First-principles data

bismuth monotelluride [P-3m1] by PBE+D3(BJ) -> a-axis length 4.427 angstrom, length of lattice vector c 23.80 angstrom, calculated density 8.301 g/cc, mean distance to the closest neighbouring atom 3.103 angstrom, shortest interatomic distance involving Bi 3.062 angstrom; vs observed: a = 6.47 Å (298 K), density 8.16 g/cm³ (tsumoite, hexagonal)
SnPtS4 [P2/m], -1% biaxial strain in the (100) plane by GGA-PBE (remark: doubtful: it includes the strain energy of another functional's geometry) -> E<sub>strained</sub> − E<sub>unstrained</sub> 6.057 meV per atom
Pt<sub>2</sub>PdIrSi<sub>4</sub> [Pm] by GGA-PBEsol -> average of the 10 shortest interatomic distances from the Ir site 2.627 angstrom
antifluorite rubidium selenide, +1.6% (110) biaxial strain by PBE+D3(BJ) -> E<sub>strained</sub> − E<sub>unstrained</sub> 1.668 meV per atom, mean in-plane stress (negative in compression) 0.383 GPa
InB2P3 [P3m1] by PET-MAD-S 1.6 (machine-learned potential) -> heat of formation -0.1 eV per atom
HfSn3Se6S2, sheet, -0.75% biaxial strain in its plane by GGA-PBE -> E<sub>vac</sub> − E<sub>VBM</sub> 5.9 eV
tin nitride [P31c] by GGA-PBEsol -> bulk modulus K 119 GPa; vs observed: Sn3N4 (γ, spinel, Fd-3m): bulk modulus 149 GPa (equation of state)
La<sub>4</sub>HfZr<sub>2</sub>O<sub>12</sub> [R-3] by GGA-PBE -> reciprocal of the direction-averaged inverse hole effective mass 1.116 m_0
Cd<sub>6</sub>S<sub>3</sub>SeTe<sub>2</sub> [P3m1], +1% (11-20) biaxial strain by PET-OMat-S (machine-learned potential) -> E<sub>strained</sub> − E<sub>unstrained</sub> 1.196 meV per atom, mean in-plane stress (negative in compression) 0.660 GPa
ordered Hf<sub>0.5</sub>Zr<sub>0.5</sub>Si [Pmc2<sub>1</sub>] by GGA-PBEsol -> V/N 17 Å^3/atom
VW<sub>3</sub> [Cmmm] by AM05 -> N(E) within ~0.2 eV of E<sub>F</sub> 0.479 states/eV per atom, ⟨v<sub>F</sub>⟩ 6.135 10⁵ m/s
rock-salt zinc sulphide by vdW-DF-cx (remark: doubtful: it includes the strain energy of another functional's geometry) -> heat of formation -0.7 eV per atom; vs observed: ZnS (sphalerite, F-43m): formation enthalpy -202.9 kJ/mol (298 K)
ordered Mg<sub>0.75</sub>Cd<sub>0.25</sub>O [Pm-3m] by DFT-LDA -> bulk modulus K 168 GPa
W3MoO12 [P4mm], +2% biaxial strain in the (001) plane, other dimensions held by PET-OMat-S (machine-learned potential) -> E<sub>strained</sub> − E<sub>unstrained</sub> 18.32 meV per atom, mean in-plane stress (negative in compression) 9.899 GPa
MgLaTl [P-62m], uniaxial [11-20] strain of -1.6% by GGA-PBEsol -> average lateral strain 0.432 %
CoV<sub>2</sub>RuO<sub>6</sub> [R3], biaxially strained by +2% in the (0001) plane, cell otherwise fixed by DFT-LDA -> theoretical E<sub>g</sub> 0.0 eV
rubidium graphite [P6/mmm], +3% (0001) biaxial strain by GGA-PBE -> V/N 14 Å^3/atom
AgCu5Cl6 [P3m1] by GFN1-xTB (tight binding) -> theoretical E<sub>g</sub> 1.4 eV
SnSb<sub>7</sub> [R3m] by GGA-PBE -> heat of formation 0.0 eV per atom
nickel stannate [R3c] by SevenNet-l3i5 (machine-learned potential) -> lowest ω<sub>opt</sub>(Γ) (< 0 if imaginary) 139.2 1/cm
ordered In<sub>0.5</sub>Ga<sub>0.5</sub>Se [P-3m1] by DFT-LDA -> lowest ω<sub>opt</sub>(Γ) (< 0 if imaginary) 18.49 1/cm
SrMn<sub>2</sub>As<sub>2</sub> [P-3m1], -1.6% (0001) biaxial strain by GGA-PBE -> net magnetization 0.0 μB/atom
MoCSi [I4mm] by GGA-PBE -> V/N 12 Å^3/atom
As<sub>3</sub>In<sub>2</sub>GaSe<sub>6</sub>Te<sub>3</sub>, free-standing 2D crystal by HSE -> theoretical minimum direct band gap 1.165 eV